Computed values

| compound | space group | theory | DOS within ~0.2 eV of E_F [states/eV per atom] |
|---|---|---|---|
| ScAsS2 | C2/c | DFT-r2SCAN | 0.201 |